DFT results

gas-phase dissociative electron attachment e⁻ + SnCl3(OtBu) → SnCl2(OtBu) + Cl⁻ / PBE0-D3(BJ)//ωB97X-D3(BJ) (remark: not checked against measurements) / thermochemical threshold at 0 K 0.01 eV
Zr(NH2)⁻ + Cl dissociation channel of electron attachment to an isolated ZrCl(NH2) molecule / B2GP-PLYP-D3(BJ)//ωB97X-D3(BJ) (remark: not checked against measurements; a ground state's spin is unsure; spin-contaminated) / thermochemical threshold at 0 K 4.84 eV
gas-phase ion-pair formation e⁻ + RuCp(allyl)(CO) → RuCp(CO)⁺ + allyl⁻ + e⁻ / B2GP-PLYP-D3(BJ)//ωB97X-D3(BJ) (remark: not checked against measurements) / thermochemical threshold at 0 K 9.86 eV
gas-phase ion-pair formation e⁻ + SiHMe → SiMe⁺ + H⁻ + e⁻ / B2GP-PLYP-D3(BJ)//ωB97X-D3(BJ) (remark: not checked against measurements) / thermochemical threshold at 0 K 9.57 eV